DFT results

HSE predicts that interstitial B in amorphous MgAl2O4 (mean over sites) (remark: this method missed its lab check; a learned potential made the glass) has a vertical level above valence band (charge +2 to +3) of 1.55 eV, a vertical level below conduction band (charge +2 to +3) of 3.68 eV, a vertical level above valence band (charge +1 to +2) of 0.39 eV and a vertical level below conduction band (charge +1 to +2) of 4.79 eV.

r2SCAN with HSE06's shift predicts that Hf₀.₈₆Al₀.₁₄O₁.₉₃ glass (remark: a learned potential made the glass) has a calculated Tauc gap of 5.542 eV and a refractive index at 633 nm of 2.043.